First-principles data

compound	system	functional	remark	result
Si-H-terminated α-cristobalite SiO2(101) (4.9 groups/nm²)	tetrakis(ethylmethylamido)hafnium adsorbed, in-plane cell area 1.63 nm²	transition-state theory on rev-vdW-DF2//r2SCAN+rVV10	not checked against measurements	log10 of the rate coefficient for molecular desorption in s⁻¹ at 150 °C 12.8
bare Cu(111) slab	HfCl4 adsorbed on a full inhibitor layer of p-toluidine (bound by toluidine → C7H8N* + ½ H2; 4.0 per nm²), less one molecule per cell,, in-plane cell area 1.48 nm²	transition-state theory on rev-vdW-DF2//r2SCAN+rVV10	not checked against measurements; it binds more strongly between the inhibitors; with estimated vibrations	log10 of the rate coefficient for molecular desorption in s⁻¹ at 150 °C 12.6
amorphous HfO2 with 6.7 OH/nm²	tetrakis(dimethylamido)hafnium adsorbed on a full inhibitor layer of 1-octanethiol (bound by OctSH + OH* → C8H17S* + H2O; 4.2 per nm²), less one molecule per cell,, in-plane cell area 1.19 nm²	transition-state theory on r2SCAN+rVV10	not checked against measurements; one patch of a glass that a learned potential made; with estimated vibrations	log10 of the rate coefficient for molecular desorption in s⁻¹ at 150 °C 11.8
bare TiN(100)	(1,3-cyclohexadiene)(p-cymene)ruthenium adsorbed on a full inhibitor layer of acetylacetone (enol) (bound by Hacac → C5H7O2* + ½ H2; 3.4 per nm²), less one molecule per cell,, 1.78 nm² cell	transition-state theory on optB88-vdW//r2SCAN+rVV10	not checked against measurements; its electronic state is in doubt; with estimated vibrations	log10 of the rate coefficient for molecular desorption in s⁻¹ at 150 °C 10.3; log10 of the rate coefficient for molecular desorption in s⁻¹ at 250 °C 12.0; log10 of the rate coefficient for molecular desorption in s⁻¹ at 350 °C 13.1
bare Ru(0001)	triisobutylaluminium adsorbed on a full inhibitor layer of butanethiol (bound by BuSH → C4H9S* + ½ H2; 5.7 per nm²), 1.57 nm² cell	transition-state theory on r2SCAN+rVV10	not checked against measurements; with estimated vibrations	log10 of the rate coefficient for molecular desorption in s⁻¹ at 150 °C 12.4